Computed values

amorphous In-Ga-O with In:Ga = 1:1, In atom (bonded to 5 O at 2.12 to 2.22 Å), quenched sample no. 5, free of defects by HSE06 on r²SCAN geometries (remark: such values missed their lab check, which had only other elements; a learned potential made the glass) → quadrupole coupling C_Q of ¹¹⁵In 211 MHz
glassy In2O3, In atom (bonded to 5 O at 2.12 to 2.18 Å) (the higher in coupling of 2 such), quenched sample no. 7, free of defects by HSE06 on r²SCAN geometries (remark: such values missed their lab check, which had only other elements; a learned potential made the glass) → quadrupole coupling C_Q of ¹¹⁵In 401 MHz